First-principles data

According to r2SCAN+rVV10, monoclinic HfO2, space group P21/c, anion-doped with nitrogen (3.12% of anion sites) and containing 1.56% compensating oxygen vacancies (clamping: polar-phase (111) plane at +2% biaxial strain, orientation: lowest in energy for this phase, cell: Hf32O61N2) has a mean Bader charge of Hf of 2.70 e, a mean Bader charge of N of -1.73 e and a mean Bader charge of O of -1.36 e.